Calculated properties

[PBEsol + harmonic transition-state theory on rescaled r2SCAN geometries and vibrations] N1 Ta1 (P6̄2m, hexagonal), migration of the P interstitial, at rest P takes a site of N and pushes that atom out, in the fastest direction, along [001], under 1 bar each of PH3 and H2, as if the solution stayed dilute and no compound formed (remark: not checked against measurements; the small cell strains the interstitial, raising its energy; the small cell strains the saddle, raising its energy; one saddle of the network is mostly a move of host atoms, with an assumed prefactor; a lower path may have been missed): common logarithm of the permeability coefficient in atoms per metre per second at 100 °C = -102.4, common logarithm of the permeability coefficient in atoms per metre per second at 400 °C = -46.9, common logarithm of the permeability coefficient in atoms per metre per second at 800 °C = -21.0